Calculated properties

C$_{14}$H$_{24}$N$_2$NiO$_{15}$P$_4$ [C2/c, no. 15], at 0.5 GPa; DFT-HSE06; net magnetization 0.03 μB/atom